[rev-vdW-DF2//r²SCAN+rVV10] amorphous SiO2 (4.1 F nm⁻²), ligand transfer F* + HCl → Cl* + HF, which hands Cl to a top Si atom (originally bonded to 3 O and 1 F), 1.45 nm² cell (remark: not checked against measurements; one patch of a glass that a learned potential made): adsorption energy before reaction (negative if bound) = -0.25 eV, reaction energy (from the separated reactants to the separated products) = 0.52 eV, reaction energy (from the separated reactants to the adsorbed products, before desorption) = 0.28 eV, desorption energy of the gaseous product = 0.24 eV
[HSE06-D3(BJ)//r²SCAN+rVV10] hydrogen-terminated Si(110) surface, reaction Ge2H6(g) + H* → GeH3* + GeH4(g) (exchange with a surface group; the molecule's Ge atom gives one of its own H atoms to the leaving group, and takes the surface's) at a surface Si atom, 1.25 nm² cell (remark: not checked against measurements): adsorption energy before reaction (negative if bound) = -0.36 eV, reaction energy (from the separated reactants to the separated products) = -0.18 eV, reaction energy (from the separated reactants to the adsorbed products, before desorption) = -0.43 eV, desorption energy of the gaseous product = 0.24 eV